First-principles data

1. In2Al2B3N7 [Imm2]: PBEsol K$_{0}$ 230 GPa
2. C$_{4}$H$_{12}$Cl$_{2}$CuN$_{20}$ [P4nc]: r2SCAN+D3(BJ) K$_{0}$ 22 GPa
3. Co$_{3}$Pt$_{2}$Cu$_{2}$ [C2/m]: MACE-MPA-0 (machine-learned potential) K$_{0}$ 180 GPa
4. FeSi$_{2}$C$_{6}$P$_{6}$ [P$\bar{3}$1m]: r2SCAN+rVV10 K$_{0}$ 36 GPa
5. Fe$_{5}$Ni$_{7}$ [Cmmm]: MACE-MPA-0 (machine-learned potential) K$_{0}$ 176 GPa
6. FePdPtAu$_{5}$ [Pmm2]: PET-OMat-S (machine-learned potential) (remark: not the ground state) K$_{0}$ 150 GPa
7. IrCu$_{5}$Al [R3m]: PET-OMAD-S (machine-learned potential) K$_{0}$ 165 GPa
8. Cd3Hg4SSe6 [Cm]: PET-MAD-S 1.6 (machine-learned potential) K$_{0}$ 48 GPa
9. HfFe$_{4}$Pd [F$\bar{4}$3m]: PET-OMat-S (machine-learned potential) K$_{0}$ 128 GPa
10. V$_{4}$AuAlB$_{2}$ [P$\bar{6}$m2]: MACE-MPA-0 (machine-learned potential) K$_{0}$ 125 GPa
11. Mg$_{4}$LaAl$_{3}$ [P4/mmm], same cell size and shape as Mg$_{4}$LaGa$_{3}$: r2SCAN K$_{0}$ 64 GPa
12. Sr$_{2}$CdSeO$_{6}$ [Fm$\bar{3}$m]: BEEF-vdW K$_{0}$ 112 GPa